Simulation summary

Task: estimate the r2SCAN meta-GGA result for migration of the F interstitial in Si2Ti (space group Cmcm) (rate-limiting transition state for 3D diffusion, F with 2 Si and 2 Ti neighbors) (remark: rough, from a coarse k-mesh).
Answer: relaxation volume 14.6 Å³

Task: estimate the r2SCAN meta-GGA result for a Ga atom (neighbours O at 1.82, 1.88 and 1.90 Å; H at 1.55 Å; nearest metal Ga at 2.96 Å; 1.55 Å from the defect) at an O vacancy holding one H (charge 0; as H on metal; the missing O was bonded to 3 Ga; nearest metals Ga at 1.7 Å, Ga at 1.8 Å, Ga at 2.0 Å, Ga at 3.2 Å and Ga at 3.5 Å) in non-crystalline Ga-Zn oxide of metal composition Ga:Zn = 5:1 (remark: a learned potential made the glass; this form is never the stable one in HSE06).
Answer: net s spin on the atom (in its PAW sphere) 0.006 electrons, net p spin on the atom (in its PAW sphere) 0.014 electrons and net d spin on the atom (in its PAW sphere) 0.008 electrons